Computed values

formula; space group; case; functional; remark; result
Mg2AlSbN4(114) surface; I-4, no. 82; -; r2SCAN meta-GGA; may be polar; surface energy 2.3 J/m2
Ti3MnCo4Sn3Sb; P-43m, no. 215; double counting: fixed, bands: r2scan, kelvin: 600; r2SCAN+DMFT at 600 K with a fixed double counting; -; resistivity's change with a tenth of the assumed scattering rate 62 %
LaGa6 intermetallic; P4/mmm, no. 123; (100) surface plane; r2SCAN meta-GGA; -; surface energy 0.8 J/m2
cesium protactinium oxide (CsPaO3); Pm-3m, no. 221; -; HSE06 hybrid DFT; -; volume 17 Å³/atom
zirconium titanium oxide (ZrTi3O8); P2/c, no. 13; -; HSEsol; -; energy of formation -3.4 eV/atom
PaFeBi; F-43m; -; r2SCAN meta-GGA; -; "largest atomic moment 1.31 μB; magnetisation 0.00 T"
Na4CaPd intermetallic; Cmcm, no. 63; -; r2SCAN, for the best-conducting or the mean polarisation; -; energy of the lowest plasmon for the best-conducting or the mean polarisation 6.80 eV
bixbyite La2O3; -; -; an optimally tuned hybrid (PBE-based); -; "tuned share of exact exchange at short range 23.4 %; spread of the Wannier function that it's tuned on 1.48 Å²"
PtAsSe; P213; -; r2SCAN, intrinsic part, bands filled at 300 K; -; "spin Hall conductivity in r2SCAN -201 ħ/e S/cm; spin Hall conductivity in r2SCAN with the spin along its own flow 219 ħ/e S/cm"
RbAg2Au3; P6/mmm; -; r2SCAN meta-GGA; -; phonon-limited resistivity at 300 K 14 μΩ cm
zinc technetium oxide (ZnTc2O8); P-3, no. 147; -; vdW-DF3-opt2; -; net moment 0.0 μB/atom
hexagonal Sb2Te; P-3m1, no. 164; -; r2SCAN meta-GGA; -; net moment 0.0 μB/atom